First-principles data

| formula | symmetry | functional | remark | ΔH$_{f}$ [eV/atom] | lab value |
|---|---|---|---|---|---|
| IrW3O8 | Immm | DFT (r2SCAN) | - | -1.7 | - |
| KAu3S2 | P-3m1 | DFT (r2SCAN) | - | -0.5 | - |
| YNi$_{3}$Ga$_{2}$ | No. 65 | DFT (PBEsol) | - | -0.6 | - |
| ScHfRuFe | No. 216 | hybrid DFT (HSE06) | - | -0.3 | - |
| HfScIn | No. 129 | DFT (r2SCAN) | - | -0.3 | - |
| Ti2Sn3C5 | R3m | MS2 | doubtful: it includes the strain energy of another functional's geometry | 0.4 | - |
| Y2IrPdC | P4/mmm | DFT (r2SCAN) | - | -0.8 | - |
| Cs$_{2}$RbMg$_{3}$H$_{9}$ | No. 166 | PET-OMAD-S+D3(BJ) (machine-learned potential) | - | -0.3 | - |
| Pb$_{4}$CdS$_{3}$Se$_{2}$ | No. 107 | hybrid DFT (HSE06) | - | -0.6 | - |
| YCuGa$_{5}$ | No. 123 | DFT (r2SCAN) | - | -0.3 | - |
| Ga$_{4}$AlN$_{2}$P$_{3}$ | No. 160 | DFT (PBEsol) | - | -0.3 | - |
| Cd$_{3}$Ga$_{3}$Bi$_{3}$SeS$_{2}$ | No. 8 | hybrid DFT (HSE06) | - | -0.4 | - |
| AuIn | No. 194 | DFT (PBEsol) | - | -0.2 | AuIn (phase not stated): formation enthalpy -10.8 kcal/mol (298.15 K) |
| Ag$_{3}$Si$_{2}$ | No. 166 | r2SCAN+SOC | - | 0.3 | - |
| potassium nitrite | No. 44 | hybrid DFT (HSE06) | - | -0.9 | KNO2 (rhombic): formation enthalpy -88.39 kcal/mol (298 K) |
| magnesium molybdate | No. 14 | DFT (PBEsol) | - | -2.3 | MgMoO4 (C2/m): formation enthalpy -1401.2 kJ/mol (298 K) |
| Au3B2 | R-3c | DFT (r2SCAN) | - | 0.5 | - |
| TaAl$_{5}$ | No. 8 | DFT (r2SCAN) | - | -0.1 | - |
| Li2Ba2PAs | P-6m2 | hybrid DFT (HSE06) | doubtful: it includes the strain energy of another functional's geometry | -1.1 | - |
| Ti3Al | Pmmn | TM | doubtful: it includes the strain energy of another functional's geometry | -0.3 | Ti3Al (ε): formation enthalpy -110 kJ/mol |
| Ti4Pd | I4/mmm | hybrid DFT (HSE06) | doubtful: it includes the strain energy of another functional's geometry | -0.2 | - |
| SrMgCu$_{2}$Si$_{2}$ | No. 164 | r2SCAN+rVV10 | - | -0.3 | - |
| ordered Mg$_{0.5}$Hg$_{0.5}$Se | No. 160 | DFT (PBEsol) | - | -0.7 | - |
| Cd$_{3}$Zn$_{2}$SeTe$_{4}$ | No. 119 | PET-OMat-S+D3(BJ) (machine-learned potential) | - | -0.4 | - |
| MgZn4Se5 | R-3m | DFT (PBEsol) | - | -0.6 | - |
| cobalt cyanamide | No. 194 | DFT (r2SCAN) | doubtful: a missing or small moment may come from starting with too little spin, or none | 0.2 | - |
| ordered W$_{1.5}$Mo$_{0.5}$Rh | No. 42 | DFT (PBEsol) | - | 0.2 | - |
| Zn$_{3}$InAlSe$_{5}$S | No. 146 | DFT (r2SCAN) | - | -0.9 | - |
| Ga$_{3}$B$_{2}$Sb$_{5}$ | No. 44 | PET-MAD-S 1.6+D3(BJ) (machine-learned potential) | - | 0.1 | - |
| KNaIn$_{2}$Br$_{4}$ | No. 10 | DFT (PBEsol) | - | -1.2 | - |
| Zr$_{3}$IrCuNiAl$_{3}$ | No. 174 | SOGGA | - | -0.7 | - |
| ZnAl$_{2}$B$_{6}$ | No. 191 | DFT-LDA | doubtful: it includes the strain energy of another functional's geometry | 0.0 | - |